First-principles data

LaSr3SbTe2Se (R3m), neutral vacant selenium site, Se-rich; r2SCAN+rVV10; energy of formation: 5.20 eV
CeSc2In9B12O36 (P3); r²SCAN; formation energy from the elements: -2.53 eV atom⁻¹
NiMgSi (001) surface (P4/nmm), treated as non-magnetic; r²SCAN; surface energy γ: 0.98 J/m^2
Nb2SrSe4 (010) surface (P212121); r²SCAN; valence band maximum below the vacuum level: 1.46 eV